reaction Ru(C2H5)(Cp)* → Ru(C2H5)* + (Cp)* on Ru(0001) by r2SCAN+rVV10//rev-vdW-DF2 (remark: the same calculation in rev-vdW-DF2 missed its lab check) => activation barrier relative to the adsorbed reactant 0.41 eV
the reaction CH4* → CH3* + H* on Ru/Si-terminated CsCl-type RuSi(110) by rev-vdW-DF2 (remark: this method missed its lab check) => activation barrier relative to the adsorbed reactant 1.00 eV, transition-state level on the energy profile, with the gas-phase reactant as zero 0.88 eV
gaseous GeH3(vinyl) by PBE0-D3(BJ) => Ge-H bond length (central atom to ligand) 1.528 Å, Ge-C bond length (central atom to ligand) 1.931 Å, intrinsic atomic orbital charge on the central Ge 0.50 e, Bader charge of the central Ge atom 1.45 e
dried non-crystalline SiO2 with strained, surface-exposed Si and free OH at an areal density of 1.4 nm⁻², C atom (bonded to 2 H, C and N; one of 2 alike) of intact adsorbed SiMe3(NEt2), coverage 0.69 per nm² by PBEsol ΔSCF on r2SCAN+rVV10 geometries (remark: its lab check passed, but had no case like this; one small patch, and a learned potential made the glass; the surface is metastable, as it has a lower form) => C 1s binding energy (referenced to the vacuum level of the adsorbate-free surface, calibrated to one measured line) 291.78 eV
one K atom on free-standing graphene with a 21.8° tilt boundary of pentagons and heptagons, where it lands by r2SCAN+rVV10 => q_Bader(K) 0.91 e, shortest K-C distance 2.92 Å
InGaZnO4 with an amorphous structure, O atom (bonded to 2 In and 1 Zn; 2.50 Å from the defect) at interstitial H (charge +1; as a hydroxyl; nearest metals Zn at 2.5 Å, Ga at 2.5 Å, In at 2.6 Å, In at 3.4 Å and In at 3.4 Å) by HSE06 on r2SCAN geometries (remark: such values missed their lab check; a learned potential made the glass) => nuclear quadrupole coupling constant C_Q of ¹⁷O 3.97 MHz
gas-phase DEA reaction Nb(O)H2 + e⁻ → Nb(O)H + H⁻ by CCSD(T)//ωB97X-D3(BJ) (remark: not checked against measurements; some of this molecule's thresholds have a large triples correction) => thermochemical threshold at 0 K 2.20 eV
the gas-phase dissociation AlMe2(SiH3) → AlMe2 + SiH3 by r2SCAN-D4//ωB97X-D3(BJ) (remark: not checked against measurements) => bond strength (BDE, 0 K) 2.80 eV
wurtzite-type Al0.75Sc0.25N with zinc substituted on 4.17% and hafnium on 4.17% of the cation sites, stress-free, one quasi-random Al32Sc12Hf2Zn2N48 cell, single domain by PBEsol (remark: not checked against measurements) => stress-form piezoelectric constant (e33) 2.49 C/m2, stress-form piezoelectric constant (e31) -0.74 C/m2, stress-form piezoelectric constant (e15) -0.29 C/m2, clamped-film piezoelectric coefficient e31,f -2.30 C/m2
molecular N2 at an interstitial site in a-Ga-Zn-O (Ga:Zn atomic ratio 5:1), charge 0, as an N2 molecule, with N bonded to no metal, and N bonded to Zn at 2.44 Å by r2SCAN (remark: a learned potential made the glass) => N–N bond distance 1.094 Å, ω_max of the defect (harmonic, host fixed) 2382 cm-1, average Bader charge of those N atoms -0.05 e
monoclinic ZrO2, vacant O site complexed with a S atom occupying an O lattice site, in the lowest form on its migration path by HSE06 (remark: a rival form or path lies close; not checked against measurements) => lowest eigenvalue of the elastic dipole tensor in charge state +2, with the Fermi level at the VBM (positive for lattice expansion) 7.1 eV, second-largest principal value of the elastic dipole tensor Pij at q = +2 with the Fermi level at the valence band edge (positive sign for expansion) 10.6 eV, maximum eigenvalue of the elastic dipole tensor Pij for q = +2 and EF = E_VBM (positive = expansive) 15.8 eV
gas-phase reaction InMeF2 → InF2 + Me by r2SCAN-D4//PBE0-D3(BJ) (remark: not checked against measurements) => bond-breaking enthalpy at 298 K 240.8 kJ mol⁻¹
CuAl (No. 12), (3 1 0) slab, outer planes as cut: Cu/Al/Cu/Al at depths of 0.0/0.2/0.6/0.9 Å, axes: 12.1 × 4.1 × 6.9 Å by r2SCAN+rVV10//rev-vdW-DF2 (remark: not checked against measurements) => work function Φ 4.71 eV
MoO2Cl2(ads) on CH3-precovered Mo(110) with a CH3 areal density of 7.1 × 10^14 cm⁻², 1.12 nm² cell by optB88-vdW//rev-vdW-DF2 (remark: the same calculation in rev-vdW-DF2 missed its lab check on clean surfaces; it may split as it lands) => adsorption energy penalty vs. the clean surface (positive = weaker binding) 2.17 eV
amorphous HfO2 with 6.7×10¹⁴ OH/cm², reaction Ru(tmm)(CO)3 → Ru(tmm)(CO)2* + CO (Ru(tmm)(CO)3 = tricarbonyl(trimethylenemethane)ruthenium) at a full inhibitor layer of acetylacetone (enol) (bound by Hacac + OH* → C5H7O2* + H2O; 3.3 per nm²), 1.19 nm² cell, gas at 10 Pa by transition-state theory on HSE06-D3(BJ)//r2SCAN+rVV10 (remark: not checked against measurements; from a constrained structure, not a true saddle; one patch of a glass that a learned potential made; the final products' energy is unknown; with estimated vibrations) => log10 of the site-normalized net reaction rate in s⁻¹ at 150 °C, with competing channels neglected -45.5, log10 of the site-normalized net reaction rate in s⁻¹ at 250 °C, with competing channels neglected -36.9, log10 of the site-normalized net reaction rate in s⁻¹ at 350 °C, with competing channels neglected -31.0
vapor-phase reaction of the amidinate Ir(Me-amd)(CO)2 with HCl yielding IrH(Me-amd)Cl(CO)2, Me-amd: N,N'-dimethylacetamidinate by transition-state theory with Eckart tunneling on r2SCAN-D4//ωB97X-D3(BJ) (remark: the same calculation in ωB97M-V missed its lab check on rates; may be far slower at low pressure) => log₁₀ of the second-order rate constant (cm³ molecule⁻¹ s⁻¹) in the infinite-pressure limit at 100 °C -17.8, log₁₀ of the second-order rate constant (cm³ molecule⁻¹ s⁻¹) in the infinite-pressure limit at 200 °C -17.0, log₁₀ of the second-order rate constant (cm³ molecule⁻¹ s⁻¹) in the infinite-pressure limit at 300 °C -16.4, log₁₀ of the second-order rate constant (cm³ molecule⁻¹ s⁻¹) in the infinite-pressure limit at 400 °C -15.9
gas-phase dissociative ionization e⁻ + VMe3 → VMe2 + CH3⁺ + 2 e⁻ by CCSD(T)//ωB97X-D3(BJ) (remark: not checked against measurements) => thermochemical threshold at 0 K 12.15 eV
the reaction TiI4* → TiI3* + I* on Si-terminated C54-TiSi2(111) precovered with 8.8 Si per nm², 1.36 nm² cell by RPBE//rev-vdW-DF2 (remark: the clean surface's value is doubtful) => change in apparent activation energy relative to the clean surface, both measured from the gas phase 0.49 eV
Al(CH3CH(CH2)CH3)3Br(ads) on aluminum-terminated γ-TiAl(110) by rev-vdW-DF2 => d(Br_ads–Al_surf), shortest 2.50 Å, Al–Br bond distance in the adsorbate 2.61 Å, longest Al-C bond length in the adsorbate 2.04 Å, max. C-C bond length (adsorbate) 1.54 Å
C dangling bond back-bonded to three Si atoms near the interface of SiO2 on the polar faces of 4H-SiC (model 3), 0.8 Å into the 4H-SiC from interface 2, the C face, (000-1), of 4H-SiC against SiO2, total charge 0, reaction: C-H → bare C + H in a nearby bond by HSE06 + transition-state theory with a kT/h prefactor (remark: one path at one site in one model; the bonds that change differ from those named; this method missed its lab check) => lg(kf/s⁻¹), ZPE-corrected, at 125 °C -31.8, lg(kf/s⁻¹), ZPE-corrected, at 400 °C -13.3, zero-point-corrected log10 of the reverse reaction rate in s⁻¹ at 125 °C 10.0, zero-point-corrected log10 of the reverse reaction rate in s⁻¹ at 400 °C 11.4
InP (F-43m), intrinsic stacking fault on (111), under 2% tensile biaxial strain in the plane by HSE06 on r2SCAN geometries => electron potential-energy step across the fault, towards the cation face 0.057 eV
gaseous NbO2(OH), name: hydroxodioxoniobium by ωB97X-D3(BJ) => smallest niobium–oxygen internuclear separation (central atom to ligand) 1.709 Å, largest Nb–O separation between centre and ligand 1.929 Å, smallest ∠(O–Nb–O) 109 °, maximum bond angle θ(O-Nb-O) 117 °
the sublimation 2 Cu(O2CtBu)(s) → Cu2C10H18O4(g), chain structure, space group P-1, 10 formula units per primitive cell by PBE0-D4//rev-vdW-DF2 (remark: the same calculation in rev-vdW-DF2 missed its lab check on differences between like compounds) => energy of sublimation in the static-lattice approximation 136.4 kJ mol⁻¹, enthalpy of sublimation at 298 K, estimated as the static sublimation energy minus 2RT 131.4 kJ mol⁻¹
the gas-phase reaction ZrCl4(NH2Me) → ZrCl4 + MeNH2 by ωB97M(2)//PBE0-D3(BJ) (remark: not checked against measurements) => bond-breaking enthalpy at 298 K 107.3 kJ mol⁻¹
CH3CH2CHC/NiSi(010) (Ni/Si-terminated, axis convention b < a < c) by rev-vdW-DF2 => d(C_ads–Si_surf), shortest 1.89 Å, d(C_ads–Ni_surf), shortest 2.19 Å, max. C-C bond length (adsorbate) 1.53 Å
diamond cubic Si, Si interstitial complexed with a substitutional In atom, charge 0, spin 1/2, about Cs symmetry, nucleus: Si with 6 Si at 2.46 to 2.80 Å and 1 In at 2.52 Å, part of the defect and with the most spin by DD-PBE0 on HSE06 geometries (remark: probably depends on the cell's size; the isotropic part lacks core polarization) => isotropic hyperfine constant a(²⁹Si) -20.8 MHz, anisotropic ²⁹Si hyperfine constant b (A∥ = a + 2b) -15.9 MHz
monoclinic (P21/c) HfO2 with Ba on 3.12% of the cation sites and Nb on 6.25% of the cation sites, stress-free, one quasi-random Hf29Nb2BaO64 cell by HSE06 => ⟨ε^S⟩, static relative permittivity 19.4, lowest principal static dielectric constant at constant strain 15.6, intermediate principal value of the clamped static dielectric tensor 20.3, largest principal static dielectric constant at fixed strain 22.2
a-InGaZnO (In:Ga:Zn = 2:1:2), O atom (bonded to 3 In and 1 Zn; 2.66 Å from the defect) at an O vacancy (charge 0; the missing O was bonded to 3 In and 1 Ga; nearest metals Ga at 1.6 Å, In at 1.9 Å, In at 2.4 Å, In at 2.4 Å and Ga at 3.5 Å) by HSE06 on r2SCAN geometries (remark: such values missed their lab check; a learned potential made the glass) => nuclear quadrupole coupling constant C_Q of ¹⁷O -1.93 MHz
gaseous Mo(OtBu)4 by PBE0-D3(BJ) (remark: a ground state's spin is unsure) => Mo-O bond length (central atom to ligand) 1.855 Å, intrinsic atomic orbital charge on the central Mo 1.27 e, Bader charge of the central Mo atom 2.13 e
ferroelectric o-phase (Pca21) Hf0.5Zr0.5O2 (111) layer between two grounded Ru (0001) contacts, 6 cation planes thick, ordered alloy, hcp Ru strained to fit the film, abrupt single-domain model, polarization counted from cubic fluorite, with 1/2 N added for each outermost cation at its top interface, polarized away from the top interface, at the interface that the polarization points toward by r2SCAN+rVV10 (remark: not checked against measurements) => areal density of contacts between hafnium in the film and ruthenium in the electrode 13.3 per nm², length of the shortest contact between hafnium in the film and ruthenium in the electrode 3.01 Å, average Hf(film)–Ru(electrode) bond length 3.31 Å
amorphous In-Ga-Zn oxide (In:Ga:Zn = 4:1:1), O atom (of a hydroxyl; neighbours Zn at 1.99 Å (which has 5 O), Ga at 2.07 Å (5 O), In at 2.24 Å (6 O); H at 1.025 Å; 1.03 Å from the defect) at interstitial H (charge +1; as a hydroxyl; nearest metals Zn at 2.3 Å, In at 2.6 Å, Ga at 2.7 Å, In at 2.7 Å and In at 2.9 Å), 1 eV broadening, energy scale calibrated to ZnO's measured peak by r2SCAN with a full core hole (remark: such values missed their lab check; a learned potential made the glass; includes a lasting rearrangement of the glass) => O K-edge onset energy (σ = 0.25 Mb) 533.22 eV, centroid energy of the O K-edge absorption spectrum between 528 and 548 eV 539.90 eV, energy position of peak 1 of 2 in the O K-edge X-ray absorption near-edge structure 534.4 eV, O K-edge photoabsorption peak location (no. 2 of 2) 540.7 eV
tetragonal (P42/nmc) HfO2 with Co on 3.12% of the cation sites and compensating vacancies on 1.56% of the O sites, stress-free, one quasi-random Hf31CoO63 cell by PBEsol (remark: not checked against measurements; the tetragonal cell is distorted, and is tetragonal only on average; the cell is held, and may deform if free) => ⟨ε∞⟩ 5.17